Calculated properties

Crystal & Space group & Method & Remark & ΔH$_f$ [eV per atom] \\
\hline
V$_3$WS$_8$ & P$\bar{6}$m2, No. 187 & r2SCAN+D3(BJ) & - & -1.1 \\
Fr2Ga2As2O & C2/m & r²SCAN & - & -0.9 \\
CuSr$_2$Ge & Amm2, No. 38 & PET-OMAD-S (machine-learned potential) & - & -0.3 \\
InPd$_4$Lu & F$\bar{4}$3m, No. 216 & r²SCAN & - & -0.7 \\
InCu$_4$Y & F$\bar{4}$3m, No. 216 & HSE & doubtful: it includes the strain energy of another functional's geometry & -0.3 \\
Ga$_5$AsSb$_4$ & R3m, No. 160 & AM05 & doubtful: it includes the strain energy of another functional's geometry & -0.2 \\
Al$_3$Au$_2$PtTi$_2$Hf & Amm2, No. 38 & TM & - & -0.6 \\
SrBaS$_2$O$_8$ & P$\bar{3}$m1, No. 164 & LDA & doubtful: it includes the strain energy of another functional's geometry & -2.5 \\
Mo$_2$CaSrO$_8$ & I$\bar{4}$, No. 82 & GGA-PBEsol & - & -2.6 \\
Ag$_2$LiSO$_4$F & P$\bar{4}$2m, No. 111 & HSE & - & -1.3 \\
AlSc$_3$C & P6$_3$/mmc, No. 194 & MS-PBEl & - & -0.5 \\
scheelite-type yttrium orthovanadate & - & rSCAN & doubtful: it includes the strain energy of another functional's geometry & -3.3 \\
Pt$_2$ZrSe$_4$Te$_2$ & P3m1, No. 156 & HSE06+D3(BJ) & - & -0.7 \\
PdKLiH$_2$ & I4mm, No. 107 & PET-OMAD-S (machine-learned potential) & - & -0.3 \\
TiBa$_2$S$_2$Te$_2$ & I4/mmm, No. 139 & r2SCAN-L & doubtful: it includes the strain energy of another functional's geometry & -1.8 \\
Al$_8$LaZn$_3$ & P3m1, No. 156 & GGA-PBEsol & - & 0.0 \\